crystal  symmetry  functional  remark  enthalpy of mixing ΔH_mix from the Cm end members Sn₂Bi₂Te₅ and Sn₂Bi₂S₅ [meV per atom]
Sn2Bi2Te4S  Cm  r2SCAN  doubtful: the cell and its end members may not have kept one structure  28.37
Sn₂Bi₂Te₂S₃  Cm  N12  doubtful: the cell and its end members may not have kept one structure  33.16